Simulation summary

[r2SCAN] MgHf6In (P4/mmm): CIELAB lightness = 81, CIE a* = -1, b* (CIELAB color) = 6, CIELAB chroma C* = 6
[r2SCAN] antiperovskite La3InC: CIELAB lightness = 76, CIE a* = 3, b* (CIELAB color) = 5, CIELAB chroma C* = 6
[r2SCAN] tetragonal Ca2Ni4Ge3Sb (P-4m2, tetragonal): CIELAB lightness = 76, CIE a* = 0.00, b* (CIELAB color) = 15, CIELAB chroma C* = 15
[r2SCAN] tetragonal Fe4CoPtSi2 (P-4m2, tetragonal): CIELAB lightness = 79, CIE a* = 1, b* (CIELAB color) = 4, CIELAB chroma C* = 4
[r2SCAN] orthorhombic Sc3Ga3Al2 (Cmcm, orthorhombic): CIELAB lightness = 77, CIE a* = 0.00, b* (CIELAB color) = 3, CIELAB chroma C* = 3
[r2SCAN] YNi2Zn10 (Fmmm): CIELAB lightness = 82, CIE a* = 1, b* (CIELAB color) = 3, CIELAB chroma C* = 3
[r2SCAN] tetragonal La2Pd4ZnAs3 (P-4m2, tetragonal): CIELAB lightness = 71, CIE a* = 5, b* (CIELAB color) = 1, CIELAB chroma C* = 5
[r2SCAN] orthorhombic Sr2Ag3Al5 (Ibam, orthorhombic): CIELAB lightness = 81, CIE a* = -1, b* (CIELAB color) = 13, CIELAB chroma C* = 13
[r2SCAN] orthorhombic Li2Tl (Cmcm, orthorhombic): CIELAB lightness = 78, CIE a* = 6, b* (CIELAB color) = 4, CIELAB chroma C* = 7
[r2SCAN] tetragonal TiVCrMn (P4mm, tetragonal): CIELAB lightness = 74, CIE a* = 1, b* (CIELAB color) = -4, CIELAB chroma C* = 4
[r2SCAN] Mg5Zn4Al4 (I4/m): CIELAB lightness = 92, CIE a* = -1, b* (CIELAB color) = -2, CIELAB chroma C* = 2
[r2SCAN] tetragonal ScHf2Ga9 (P4/mmm, tetragonal): CIELAB lightness = 81, CIE a* = 0.00, b* (CIELAB color) = -4, CIELAB chroma C* = 4
[r2SCAN] monoclinic Ag6SF5 (C2/m, monoclinic): CIELAB lightness = 46, CIE a* = 0.00, b* (CIELAB color) = 4, CIELAB chroma C* = 4
[r2SCAN] hexagonal La3Mg2Ag3 (P63/mcm, hexagonal): CIELAB lightness = 82, CIE a* = 3, b* (CIELAB color) = 7, CIELAB chroma C* = 8
[r2SCAN] tetragonal MnFe2 (I41/amd, tetragonal): CIELAB lightness = 82, CIE a* = -1, b* (CIELAB color) = 6, CIELAB chroma C* = 7
[r2SCAN] tetragonal ordered Hf0.25Ti0.75Mn (P4/mmm, tetragonal): CIELAB lightness = 68, CIE a* = 2, b* (CIELAB color) = -2, CIELAB chroma C* = 3
[r2SCAN] Ho4RhCd (F-43m): CIELAB lightness = 78, CIE a* = -2, b* (CIELAB color) = -5, CIELAB chroma C* = 5
[r2SCAN] tetragonal ScNiC2 (P4/nmm, tetragonal): CIELAB lightness = 73, CIE a* = 2, b* (CIELAB color) = 2, CIELAB chroma C* = 3
[r2SCAN] hexagonal Zr2RuAl3 (P63/mmc, hexagonal): CIELAB lightness = 78, CIE a* = 1, b* (CIELAB color) = 3, CIELAB chroma C* = 3
[r2SCAN] rhombohedral ScZrS2 (R3m, rhombohedral): CIELAB lightness = 78, CIE a* = 6, b* (CIELAB color) = 9, CIELAB chroma C* = 10
[r2SCAN] orthorhombic Sr3Ag4Sn4 (Immm, orthorhombic): CIELAB lightness = 70, CIE a* = -2, b* (CIELAB color) = -5, CIELAB chroma C* = 5
[r2SCAN] orthorhombic BaNi2Ge2 (Cmcm, orthorhombic): CIELAB lightness = 72, CIE a* = 2, b* (CIELAB color) = 3, CIELAB chroma C* = 4
[r2SCAN] cubic NbCr4Sn (F-43m, cubic): CIELAB lightness = 83, CIE a* = -5, b* (CIELAB color) = 5, CIELAB chroma C* = 7
[r2SCAN] orthorhombic ScWMo2 (Imm2, orthorhombic): CIELAB lightness = 82, CIE a* = 1, b* (CIELAB color) = 3, CIELAB chroma C* = 3